Computed values

Q: What does r2SCAN+U give for Cs2AcNp2O7 (P21)?
A: The calculated bandgap is 1.6 eV.